Relaxed structures from a DFT study of these cases:
- tris(acetylacetonato)ruthenium adsorbed on a full inhibitor layer of butanethiol (bound by BuSH → C4H9S* + ½ H2; 5.7 per nm²) on bare Ru(0001)
- the reaction Ru(acac)3 → C15H20O6Ru* + H* (by C-H scission; Ru(acac)3 = tris(acetylacetonato)ruthenium) at a full inhibitor layer of butanethiol (bound by BuSH → C4H9S* + ½ H2; 5.7 per nm²) on bare Ru(0001)
- the reaction Ru(acac)3 → Ru(acac)2* + acac* (Ru(acac)3 = tris(acetylacetonato)ruthenium) at a full inhibitor layer of butanethiol (bound by BuSH → C4H9S* + ½ H2; 5.7 per nm²) on bare Ru(0001)
- the reaction [C4H9S]* + Ru(acac)3 → acac* + [C4H9S]Ru(acac)2 (Ru(acac)3 = tris(acetylacetonato)ruthenium) at a full inhibitor layer of butanethiol (bound by BuSH → C4H9S* + ½ H2; 5.7 per nm²) on bare Ru(0001)
- tris(acetylacetonato)ruthenium adsorbed on a full inhibitor layer of butanethiol (bound by BuSH → C4H9S* + ½ H2; 5.7 per nm²), less one molecule per cell, on bare Ru(0001)
- the reaction Ru(acac)3 → C15H20O6Ru* + H* (by C-H scission; Ru(acac)3 = tris(acetylacetonato)ruthenium) at a full inhibitor layer of butanethiol (bound by BuSH → C4H9S* + ½ H2; 5.7 per nm²), less one molecule per cell, on bare Ru(0001)
- the reaction Ru(acac)3 → Ru(acac)2* + acac* (Ru(acac)3 = tris(acetylacetonato)ruthenium) at a full inhibitor layer of butanethiol (bound by BuSH → C4H9S* + ½ H2; 5.7 per nm²), less one molecule per cell, on bare Ru(0001)
- the reaction [C4H9S]* + Ru(acac)3 → acac* + [C4H9S]Ru(acac)2 (Ru(acac)3 = tris(acetylacetonato)ruthenium) at a full inhibitor layer of butanethiol (bound by BuSH → C4H9S* + ½ H2; 5.7 per nm²), less one molecule per cell, on bare Ru(0001)

They can include metastable forms and reference structures, such as a clean host or a free molecule. Learned potentials proposed many of the starting structures, and made any amorphous part.

A slab (C51H102O6Ru101S9, net moment 0.8 μB), relaxed in r2SCAN+rVV10 with the first 50 atoms held:
269
Lattice="13.485 0 0 -6.7425 11.6784 0 0 0 35" pbc="T T F"
Ru 0 1.557 6
Ru 2.697 1.557 6
Ru 5.394 1.557 6
Ru 8.091 1.557 6
Ru 10.788 1.557 6
Ru -1.349 3.893 6
Ru 1.348 3.893 6
Ru 4.045 3.893 6
Ru 6.742 3.893 6
Ru 9.439 3.893 6
Ru -2.697 6.229 6
Ru 0 6.229 6
Ru 2.697 6.229 6
Ru 5.394 6.229 6
Ru 8.091 6.229 6
Ru -4.046 8.564 6
Ru -1.349 8.564 6
Ru 1.348 8.564 6
Ru 4.045 8.564 6
Ru 6.742 8.564 6
Ru -5.394 10.9 6
Ru -2.697 10.9 6
Ru 0 10.9 6
Ru 2.697 10.9 6
Ru 5.394 10.9 6
Ru 1.348 0.779 8.126
Ru 4.045 0.779 8.126
Ru 6.742 0.779 8.126
Ru 9.439 0.779 8.126
Ru 12.136 0.779 8.126
Ru 0 3.114 8.126
Ru 2.697 3.114 8.126
Ru 5.394 3.114 8.126
Ru 8.091 3.114 8.126
Ru 10.788 3.114 8.126
Ru -1.349 5.45 8.126
Ru 1.348 5.45 8.126
Ru 4.045 5.45 8.126
Ru 6.742 5.45 8.126
Ru 9.439 5.45 8.126
Ru -2.697 7.786 8.126
Ru 0 7.786 8.126
Ru 2.697 7.786 8.126
Ru 5.394 7.786 8.126
Ru 8.091 7.786 8.126
Ru -4.046 10.121 8.126
Ru -1.349 10.121 8.126
Ru 1.348 10.121 8.126
Ru 4.045 10.121 8.126
Ru 6.742 10.121 8.126
Ru 5.388 1.556 10.237
Ru 8.088 1.551 10.239
Ru 10.783 1.559 10.239
Ru -1.358 3.895 10.247
Ru 1.357 3.883 10.25
Ru 6.734 3.9 10.244
Ru -2.701 6.234 10.23
Ru -0.008 6.224 10.232
Ru 8.09 6.229 10.243
Ru -4.051 8.57 10.239
Ru -1.346 8.557 10.243
Ru 1.354 8.555 10.25
Ru 4.052 8.565 10.237
Ru -2.707 10.902 10.239
Ru 0.004 10.904 10.246
Ru 2.701 10.9 10.232
Ru 0.01 1.554 10.258
Ru 2.69 1.569 10.25
Ru 4.041 3.893 10.255
Ru 9.445 3.895 10.251
Ru 2.698 6.231 10.259
Ru 5.4 6.241 10.252
Ru 6.736 8.571 10.269
Ru -5.392 10.904 10.265
Ru 5.398 10.9 10.258
Ru 1.352 0.785 12.343
Ru 4.05 0.773 12.293
Ru 6.771 0.773 12.314
Ru 9.432 0.768 12.293
Ru 12.127 0.781 12.315
Ru -0.006 3.137 12.316
Ru 5.396 3.095 12.312
Ru 8.069 3.15 12.294
Ru 10.776 3.114 12.318
Ru -1.337 5.438 12.303
Ru 4.048 5.423 12.313
Ru 9.413 5.436 12.321
Ru 1.332 5.478 12.296
Ru 6.757 5.462 12.286
Ru -2.68 7.747 12.306
Ru 0.007 7.796 12.32
Ru 2.703 7.772 12.326
Ru 8.085 7.775 12.317
Ru -4.02 10.121 12.327
Ru -1.339 10.116 12.301
Ru 1.341 10.13 12.314
Ru 4.044 10.114 12.315
Ru 2.687 3.148 12.354
Ru 5.426 7.772 12.352
Ru 6.747 10.177 12.352
S 5.361 1.497 14.04
S -4.027 8.49 14.012
S 4.028 8.572 14.031
S 10.656 1.566 14.064
S -0.158 4.614 14.116
S 0.016 9.321 14.05
S 8.483 4.412 14.248
S 3.601 4.297 14.294
S -5.88 11.333 14.323
H 7.101 6.222 15.128
H 6.231 4.677 15.165
H 2.081 6.012 15.182
H -0.129 1.656 15.257
H -2.198 4.246 15.301
H 8.666 1.391 15.369
C 7.191 5.159 15.37
H 3.563 1.778 15.541
C -0.047 0.63 15.62
C 9.716 1.252 15.638
C -1.191 4.497 15.639
C 2.863 5.373 15.598
H 12.432 0.215 15.712
C 4.545 1.318 15.681
H 4.403 0.242 15.814
H 9.892 0.19 15.833
C -4.483 8.248 15.775
H 7.923 8.419 15.795
C 3.878 8.875 15.849
H 3.715 6.003 15.879
H -1.633 6.575 15.868
C 0.197 9.109 15.868
H 3.258 9.771 15.927
H 5.815 9.771 15.896
H 9.202 7.192 15.978
H 1.076 8.475 16.001
H -0.784 3.659 16.211
H -0.684 8.549 16.186
H -0.512 11.083 16.205
H 3.327 8.03 16.266
H 1.227 10.944 16.266
C -1.15 5.777 16.444
H 5.776 8.108 16.445
H -3.936 10.205 16.438
C 5.237 9.06 16.494
H 9.878 3.156 16.594
H 1.434 4.087 16.56
H -0.108 6.081 16.59
C 0.299 10.45 16.569
H 5.339 3.046 16.654
H -2.694 8.992 16.72
C -3.775 9.167 16.746
H 1.726 0.948 16.792
H 6.365 1.625 16.79
C 5.321 1.961 16.809
C 10.131 2.114 16.807
C 2.389 4.572 16.795
C 7.66 4.937 16.801
C 0.718 0.54 16.931
H 11.214 2.071 16.939
H 8.724 5.193 16.866
H 3.1 3.763 17.002
H 7.592 3.872 17.05
H -5.892 11.164 17.201
H 6.971 6.822 17.537
H -2.906 5.519 17.667
H -0.083 2.33 17.82
H 5.835 5.515 17.805
C -1.822 5.602 17.805
C 6.903 5.769 17.827
H 1.653 6.329 17.805
C 5.129 9.534 17.947
H 8.357 1.7 17.954
C 2.262 5.447 18.039
H 4.468 10.41 17.978
C 0.025 1.27 18.079
C 9.444 1.673 18.096
H 3.629 1.882 18.127
H 8.078 9.059 18.135
C 0.232 10.344 18.092
H 12.494 0.875 18.196
C 4.696 1.631 18.16
H -1.507 4.649 18.245
C -4.317 8.946 18.156
H 4.746 0.549 18.323
H 9.691 0.624 18.302
H 3.256 5.835 18.291
H -1.771 7.702 18.347
H 6.107 9.897 18.279
H 1.37 8.514 18.372
H -0.726 9.895 18.375
H 2.337 9.983 18.408
H -4.132 7.909 18.458
H 0.226 11.358 18.508
H 3.687 8.038 18.593
C 1.377 9.555 18.706
C -1.505 6.732 18.774
C 4.638 8.465 18.915
H -3.901 10.937 18.886
H 0.668 4.357 19.022
H -0.439 6.757 19.012
H 5.361 7.649 18.975
H 9.556 3.586 19.102
H 5.275 3.451 19.173
C 1.677 4.719 19.238
C 7.463 5.604 19.234
C -3.724 9.901 19.178
H 1.8 1.486 19.308
C 5.358 2.37 19.312
C 9.832 2.545 19.282
H 8.531 5.841 19.251
H -2.646 9.763 19.268
C 0.767 1.142 19.401
H 6.422 2.125 19.38
H 10.912 2.514 19.448
H 2.288 3.85 19.498
H 7.35 4.577 19.59
H 0.795 0.102 19.733
H -2.051 6.621 19.714
H 1.339 9.544 19.797
H 6.967 6.264 19.948
H 4.486 8.858 19.921
H 1.629 5.366 20.116
H 4.19 11.506 20.139
H 0.292 1.732 20.186
H 9.343 2.217 20.202
H -4.159 9.752 20.169
H 4.897 2.121 20.271
H 4.419 5.591 20.303
H -0.989 8.745 20.571
H 5.617 11.065 21.064
C 4.665 11.595 21.121
H 11.588 0.968 21.331
C 4.531 5.249 21.335
H 3.757 4.5 21.509
H 5.509 4.79 21.456
C -1.225 9.053 21.59
H -1.222 10.147 21.601
H -2.219 8.698 21.856
O 3.687 9.678 22.03
O 1.031 8.829 22.144
O 3.175 6.946 22.202
C 3.794 10.945 22.157
C 4.32 6.404 22.273
C -0.161 8.544 22.517
C 9.927 0.054 23.139
H 10.124 1.117 23.093
H 6.276 6.209 23.073
C 5.353 6.768 23.153
Ru 2.636 8.552 23.302
C -0.516 7.824 23.656
H -1.571 7.65 23.813
C 5.277 7.711 24.179
C 2.356 11.296 24.185
O 2.026 10.089 24.425
O 4.261 8.434 24.461
C 0.368 7.248 24.587
O 1.631 7.353 24.569
H 7.3 7.291 24.821
H 8.818 1.64 24.901
H 7.439 0.547 25.147
C 8.527 0.622 25.146
C 6.453 7.92 25.089
H 6.753 8.969 25.051
H 0.231 5.398 25.631
H -1.267 6.353 25.686
C -0.181 6.406 25.704
H 6.157 7.71 26.118
H 8.865 0.384 26.155
H 0.146 6.818 26.66

A slab (C51H102O6Ru101S9, net moment 0.8 μB), relaxed in r2SCAN+rVV10 with the first 50 atoms held:
269
Lattice="13.485 0 0 -6.7425 11.6784 0 0 0 35" pbc="T T F"
Ru 0 1.557 6
Ru 2.697 1.557 6
Ru 5.394 1.557 6
Ru 8.091 1.557 6
Ru 10.788 1.557 6
Ru -1.349 3.893 6
Ru 1.348 3.893 6
Ru 4.045 3.893 6
Ru 6.742 3.893 6
Ru 9.439 3.893 6
Ru -2.697 6.229 6
Ru 0 6.229 6
Ru 2.697 6.229 6
Ru 5.394 6.229 6
Ru 8.091 6.229 6
Ru -4.046 8.564 6
Ru -1.349 8.564 6
Ru 1.348 8.564 6
Ru 4.045 8.564 6
Ru 6.742 8.564 6
Ru -5.394 10.9 6
Ru -2.697 10.9 6
Ru 0 10.9 6
Ru 2.697 10.9 6
Ru 5.394 10.9 6
Ru 1.348 0.779 8.126
Ru 4.045 0.779 8.126
Ru 6.742 0.779 8.126
Ru 9.439 0.779 8.126
Ru 12.136 0.779 8.126
Ru 0 3.114 8.126
Ru 2.697 3.114 8.126
Ru 5.394 3.114 8.126
Ru 8.091 3.114 8.126
Ru 10.788 3.114 8.126
Ru -1.349 5.45 8.126
Ru 1.348 5.45 8.126
Ru 4.045 5.45 8.126
Ru 6.742 5.45 8.126
Ru 9.439 5.45 8.126
Ru -2.697 7.786 8.126
Ru 0 7.786 8.126
Ru 2.697 7.786 8.126
Ru 5.394 7.786 8.126
Ru 8.091 7.786 8.126
Ru -4.046 10.121 8.126
Ru -1.349 10.121 8.126
Ru 1.348 10.121 8.126
Ru 4.045 10.121 8.126
Ru 6.742 10.121 8.126
Ru 5.39 1.558 10.238
Ru 8.092 1.551 10.236
Ru 10.782 1.559 10.236
Ru -1.357 3.893 10.248
Ru 6.73 3.899 10.247
Ru 9.445 3.895 10.25
Ru -2.699 6.232 10.234
Ru -0.004 6.224 10.232
Ru 8.091 6.229 10.244
Ru -4.052 8.569 10.236
Ru -1.347 8.555 10.244
Ru 1.352 8.554 10.249
Ru 4.053 8.565 10.237
Ru -2.709 10.903 10.241
Ru 0.006 10.904 10.242
Ru 2.701 10.901 10.234
Ru 0.011 1.556 10.26
Ru 2.688 1.572 10.252
Ru 1.357 3.888 10.257
Ru 4.038 3.893 10.259
Ru 2.698 6.23 10.253
Ru 5.398 6.24 10.253
Ru 6.736 8.57 10.27
Ru -5.394 10.907 10.262
Ru 5.396 10.899 10.257
Ru 1.353 0.785 12.341
Ru 4.044 0.769 12.293
Ru 6.78 0.767 12.303
Ru 9.429 0.767 12.299
Ru 12.13 0.779 12.312
Ru -0.016 3.136 12.319
Ru 5.397 3.094 12.322
Ru 10.781 3.12 12.314
Ru 8.069 3.15 12.296
Ru -1.331 5.434 12.287
Ru 4.046 5.421 12.315
Ru 9.413 5.436 12.32
Ru 1.301 5.488 12.315
Ru 6.755 5.463 12.286
Ru -2.681 7.748 12.308
Ru 0 7.813 12.319
Ru 2.698 7.767 12.325
Ru 8.08 7.772 12.319
Ru -4.025 10.119 12.325
Ru -1.352 10.114 12.293
Ru 1.344 10.124 12.313
Ru 4.042 10.11 12.317
Ru 6.743 10.176 12.348
Ru 2.685 3.146 12.363
Ru 5.421 7.772 12.351
S 5.403 1.441 14.013
S 10.682 1.567 14.041
S -4.032 8.495 14.007
S 4.023 8.566 14.03
S 0.021 9.338 14.07
S 8.494 4.424 14.247
S 0.012 4.627 14.173
S 3.691 4.242 14.285
S -5.869 11.324 14.308
H -1.552 6.286 15.021
H 7.173 6.281 15.118
H -2.168 4.643 15.223
H 6.286 4.75 15.247
H -0.087 1.652 15.284
H 2.201 5.897 15.298
C 7.26 5.225 15.395
C -1.291 5.279 15.358
H 8.805 1.455 15.494
C 0.004 0.621 15.63
C 4.836 1.182 15.738
C 9.873 1.328 15.687
H 3.806 1.55 15.738
C 3.046 5.302 15.652
H 1.179 8.074 15.703
H 12.487 0.203 15.758
C -4.386 8.353 15.803
C 0.299 8.719 15.781
H 4.821 0.097 15.868
H 10.061 0.279 15.938
H 3.889 5.972 15.856
H 8.037 8.599 15.894
C 3.908 8.864 15.851
H 5.861 9.726 15.851
H 3.299 9.767 15.945
H 9.244 7.294 16.037
H -0.564 8.091 16.013
H 3.36 8.021 16.274
H 5.801 8.069 16.415
H -3.705 10.292 16.39
H 10.072 3.287 16.513
H -2.475 9.043 16.511
C 5.282 9.031 16.467
H 1.306 10.48 16.487
H 5.661 2.968 16.569
H 1.83 0.912 16.717
H 6.731 1.575 16.681
H 1.788 3.91 16.693
C -3.538 9.25 16.678
C 5.685 1.891 16.771
C 10.378 2.267 16.76
H 11.472 2.257 16.786
C 7.79 5.05 16.812
C -0.778 5.279 16.783
H 8.852 5.321 16.823
H 0.177 5.811 16.829
C 0.488 9.822 16.802
H -0.41 10.45 16.845
C 0.826 0.509 16.902
C 2.711 4.473 16.877
H 3.499 3.729 17.043
H 7.749 3.991 17.093
H -0.582 4.251 17.11
H -5.777 11.129 17.151
H -1.949 6.971 17.387
H 7.101 6.945 17.533
H -2.736 5.431 17.653
C -1.771 5.944 17.728
C 7.064 5.897 17.848
H 0.11 2.292 17.87
H 6.001 5.624 17.873
H 1.889 6.166 17.936
C 5.218 9.524 17.915
H 4.654 10.466 17.939
C 0.211 1.225 18.1
H 8.729 1.809 18.062
C 9.822 1.862 18.12
C 2.576 5.334 18.131
H 1.581 8.495 18.09
C -3.888 9.04 18.15
C 5.169 1.609 18.179
H 4.084 1.764 18.196
C 0.781 9.238 18.182
H 6.232 9.777 18.245
H 10.155 0.842 18.345
H 12.681 0.849 18.271
H 3.545 5.799 18.346
H -4.962 9.215 18.292
H 5.327 0.552 18.412
H -3.72 7.99 18.413
H -0.099 8.681 18.526
H 3.582 8.271 18.621
H 5.185 7.602 18.906
C 4.607 8.529 18.893
H 2.088 10.804 18.885
H -3.299 10.993 18.864
H 5.624 3.538 19.044
H 9.902 3.818 19.047
H -2.019 9.782 18.96
H 1.122 4.093 19.144
C -3.094 9.943 19.08
H 2.063 1.409 19.206
C 5.818 2.481 19.242
C 10.24 2.798 19.242
C 7.679 5.778 19.236
C -1.309 5.958 19.178
H 8.738 6.053 19.209
C 1.182 10.286 19.209
H 6.902 2.341 19.264
H 11.328 2.821 19.342
C 2.096 4.547 19.341
H -0.349 6.47 19.284
H 0.399 11.042 19.331
C 1.045 1.046 19.36
H 2.794 3.74 19.579
H 7.616 4.755 19.613
H -1.181 4.944 19.562
H -5.634 11.669 19.637
H -2.032 6.467 19.819
H 4.575 8.922 19.91
H 7.184 6.434 19.955
H -3.343 9.761 20.128
H 0.625 1.591 20.208
H 5.434 2.253 20.238
H 9.822 2.484 20.202
H 2.005 5.184 20.224
H 1.381 9.841 20.186
H 4.322 11.642 20.156
H 4.665 5.533 20.367
H -0.756 8.471 20.83
H 5.801 11.18 20.981
C 11.6 0.037 21.106
H 11.801 1.084 21.321
C 4.846 5.253 21.407
H 5.837 4.814 21.495
H 4.097 4.503 21.669
C -1.003 8.457 21.892
O 3.861 9.798 21.989
H -1.832 7.774 22.069
O 3.534 7.021 22.209
H -1.318 9.469 22.163
C 4.05 11.051 22.183
C 4.673 6.453 22.295
O 1.274 8.715 22.353
C 0.214 8.103 22.699
H 6.637 6.25 23.057
C 5.731 6.835 23.133
H 10.543 1.179 23.25
C 10.31 0.123 23.253
Ru 3.028 8.597 23.345
C 0.096 7.2 23.764
H -0.872 6.743 23.91
C 5.723 7.85 24.096
C 2.766 11.332 24.31
O 4.741 8.62 24.367
O 2.412 10.128 24.49
C 1.093 6.877 24.693
O 2.279 7.342 24.714
H 7.772 7.437 24.654
H 7.26 9.133 24.822
C 6.949 8.092 24.93
H 9.255 1.651 25.107
C 8.987 0.622 25.333
H 7.901 0.533 25.387
H -0.217 5.508 25.735
H 1.519 5.114 25.808
C 0.785 5.923 25.811
H 6.705 7.94 25.984
H 9.379 0.354 26.316
H 0.888 6.444 26.765

A slab (C36H81Ru100S9), relaxed in r2SCAN+rVV10 with the first 50 atoms held:
226
Lattice="13.485 0 0 -6.7425 11.6784 0 0 0 27.5" pbc="T T F"
Ru 0 1.557 6
Ru 2.697 1.557 6
Ru 5.394 1.557 6
Ru 8.091 1.557 6
Ru 10.788 1.557 6
Ru -1.349 3.893 6
Ru 1.348 3.893 6
Ru 4.045 3.893 6
Ru 6.742 3.893 6
Ru 9.439 3.893 6
Ru -2.697 6.229 6
Ru 0 6.229 6
Ru 2.697 6.229 6
Ru 5.394 6.229 6
Ru 8.091 6.229 6
Ru -4.046 8.564 6
Ru -1.349 8.564 6
Ru 1.348 8.564 6
Ru 4.045 8.564 6
Ru 6.742 8.564 6
Ru -5.394 10.9 6
Ru -2.697 10.9 6
Ru 0 10.9 6
Ru 2.697 10.9 6
Ru 5.394 10.9 6
Ru 1.348 0.779 8.126
Ru 4.045 0.779 8.126
Ru 6.742 0.779 8.126
Ru 9.439 0.779 8.126
Ru 12.136 0.779 8.126
Ru 0 3.114 8.126
Ru 2.697 3.114 8.126
Ru 5.394 3.114 8.126
Ru 8.091 3.114 8.126
Ru 10.788 3.114 8.126
Ru -1.349 5.45 8.126
Ru 1.348 5.45 8.126
Ru 4.045 5.45 8.126
Ru 6.742 5.45 8.126
Ru 9.439 5.45 8.126
Ru -2.697 7.786 8.126
Ru 0 7.786 8.126
Ru 2.697 7.786 8.126
Ru 5.394 7.786 8.126
Ru 8.091 7.786 8.126
Ru -4.046 10.121 8.126
Ru -1.349 10.121 8.126
Ru 1.348 10.121 8.126
Ru 4.045 10.121 8.126
Ru 6.742 10.121 8.126
Ru 5.39 1.558 10.237
Ru 8.092 1.552 10.238
Ru 10.782 1.558 10.237
Ru -1.357 3.893 10.249
Ru 6.732 3.898 10.246
Ru -2.7 6.232 10.235
Ru -0.004 6.223 10.232
Ru 8.092 6.229 10.243
Ru -4.051 8.569 10.235
Ru -1.348 8.555 10.243
Ru 1.352 8.555 10.248
Ru 4.053 8.565 10.236
Ru -2.709 10.903 10.24
Ru 0.006 10.904 10.241
Ru 2.701 10.901 10.234
Ru 0.011 1.556 10.26
Ru 2.688 1.573 10.253
Ru 1.357 3.888 10.258
Ru 4.038 3.893 10.259
Ru 9.445 3.895 10.252
Ru 2.697 6.229 10.253
Ru 5.398 6.241 10.252
Ru 6.736 8.571 10.271
Ru -5.394 10.907 10.262
Ru 5.396 10.899 10.258
Ru 1.354 0.784 12.341
Ru 4.047 0.77 12.292
Ru 6.78 0.767 12.303
Ru 9.431 0.767 12.3
Ru 12.131 0.779 12.313
Ru -0.015 3.135 12.319
Ru 5.399 3.095 12.319
Ru 10.782 3.118 12.316
Ru 8.071 3.153 12.298
Ru -1.33 5.434 12.288
Ru 4.047 5.421 12.315
Ru 9.411 5.433 12.323
Ru 1.3 5.488 12.316
Ru 6.751 5.465 12.281
Ru -2.68 7.747 12.308
Ru 0 7.812 12.317
Ru 2.695 7.766 12.323
Ru 8.081 7.771 12.32
Ru -4.024 10.119 12.324
Ru -1.353 10.114 12.292
Ru 1.345 10.124 12.312
Ru 4.042 10.111 12.316
Ru 2.686 3.146 12.363
Ru 5.421 7.772 12.352
Ru 6.745 10.176 12.35
S 5.404 1.446 14.014
S 10.683 1.563 14.047
S -4.03 8.492 14.007
S 4.017 8.564 14.026
S 0.019 9.339 14.065
S 0.012 4.625 14.175
S 3.688 4.249 14.287
S 8.535 4.4 14.26
S -5.851 11.328 14.314
H -1.552 6.279 15.033
H 7.192 6.253 15.105
H -2.157 4.635 15.249
H 6.307 4.721 15.216
H -0.055 1.665 15.283
H 2.178 5.884 15.317
C 7.278 5.198 15.381
C -1.281 5.275 15.372
H 8.808 1.445 15.508
C 0.026 0.634 15.631
C 4.804 1.172 15.725
C 9.877 1.319 15.696
H 3.778 1.551 15.71
C 3.04 5.305 15.657
H 1.17 8.078 15.707
H 4.775 0.086 15.843
H 12.504 0.226 15.753
H 3.874 5.991 15.846
C -4.398 8.331 15.798
C 0.284 8.716 15.773
C 3.901 8.875 15.844
H 5.862 9.715 15.811
H 10.068 0.27 15.943
H 8.026 8.577 15.884
H 3.293 9.779 15.933
H 9.229 7.269 16.021
H -0.576 8.081 15.997
H 3.353 8.035 16.277
H 5.788 8.078 16.427
H -3.718 10.262 16.413
H 10.059 3.273 16.536
H -2.493 9.009 16.535
C 5.278 9.046 16.451
H 1.276 10.478 16.497
H 5.64 2.94 16.584
H 1.836 0.93 16.749
H 6.687 1.531 16.706
H 1.814 3.909 16.729
C -3.557 9.216 16.692
C 5.643 1.861 16.779
C 10.386 2.255 16.77
H 11.481 2.266 16.772
C 7.775 5.022 16.81
C -0.754 5.283 16.793
H 0.204 5.813 16.825
C 0.451 9.821 16.796
H -0.447 10.449 16.817
C 0.834 0.515 16.913
C 2.744 4.469 16.887
H 8.833 5.31 16.853
H 3.536 3.721 17.015
H 7.744 3.959 17.082
H -0.556 4.257 17.124
H -5.762 11.133 17.148
H -1.912 6.982 17.404
H 7.039 6.897 17.536
H -2.701 5.449 17.692
C -1.733 5.958 17.749
H 5.946 5.556 17.818
C 7.005 5.844 17.834
H 0.132 2.285 17.916
C 5.235 9.592 17.879
H 4.7 10.55 17.873
H 1.934 6.123 18.014
C 0.186 1.207 18.108
H 8.775 1.772 18.111
C 9.87 1.838 18.143
H 1.521 8.505 18.111
H 12.637 0.86 18.21
C 5.099 1.577 18.176
H 4.016 1.748 18.177
C 2.656 5.31 18.157
C -3.927 8.991 18.157
C 0.712 9.241 18.183
H 6.256 9.822 18.198
H 3.623 5.797 18.326
H -5.002 9.167 18.283
H 5.235 0.515 18.402
H 10.224 0.824 18.363
H -3.765 7.938 18.41
H -0.171 8.679 18.507
H 3.557 8.432 18.642
H 5.133 7.704 18.937
C 4.595 8.654 18.893
H 1.984 10.825 18.924
H -3.346 10.935 18.901
H -2.072 9.72 19.009
H 5.561 3.491 19.068
H 9.927 3.793 19.078
C -3.148 9.883 19.111
H 1.292 4.023 19.24
C 7.575 5.706 19.239
C -1.245 5.978 19.191
C 1.073 10.297 19.215
H 1.969 1.292 19.343
H 6.831 2.285 19.276
C 5.748 2.43 19.255
C 10.302 2.783 19.254
H 11.392 2.839 19.309
H 8.623 6.019 19.258
H -0.272 6.47 19.27
H 0.279 11.043 19.313
C 0.934 0.949 19.409
C 2.27 4.49 19.379
H 2.995 3.69 19.555
H 7.535 4.673 19.587
H -1.133 4.965 19.582
H -5.787 11.559 19.639
H -1.943 6.51 19.842
H 4.604 9.091 19.894
H 7.034 6.325 19.959
H 5.359 2.191 20.247
H 9.934 2.455 20.229
H -3.418 9.692 20.152
H 1.241 9.857 20.2
H 0.467 1.464 20.252
H 2.222 5.103 20.282
